Computed values

At the PET-OMat-S (machine-learned potential) level, a substitutional Sb impurity at the Ge site (Sb_Ge) in MoGeSi [I4mm, No. 107] (1/9 substitution) shows an energy of substitution of 1.21 eV.
At the DFT-LDA level, the (1 0 0) surface of C54-TiSi₂ (4.8 Å slab) shows a D(E) averaged from about 0.2 eV below to about 0.2 eV above EF of 0.642 states/eV per atom.
At the DFT (PBE) level, the (110) surface of NbMo [Pm-3m] (13.7 Å film) shows a work function Φ of 4.48 eV.
At the PBE+D3(BJ) level, a freestanding sheet of NbSnS₄ [C2/m, No. 12] (2-layer stack) shows a calculated bandgap energy of 0.00 eV.
According to revPBE, the (1 0 0) surface of RhIrO₄ [Cmmm, No. 65] (9.6 Å slab) (remark: doubtful: it includes the strain energy of another functional's geometry) has a surface formation energy of 1.34 J/m2.
According to PET-OMAD-S (machine-learned potential), ordered Zr₀.₅Ti₀.₅N [P4/mmm, No. 123] has an E_f of -1.89 eV per atom.
According to MACE-MPA-0 (machine-learned potential), neutral antisite Sb on the Au sublattice (Sb_Au) in AuSb₂ [Pa3̄, No. 205] (24-site supercell, μ_Au at the Au-rich limit) has an energy of formation of 1.01 eV.
At the DFT (PBEsol) level, the (1 1 0) surface of Cu₄OS [P4̄3m, No. 215] (6.4 Å slab) shows a surface formation energy of 0.66 J/m2.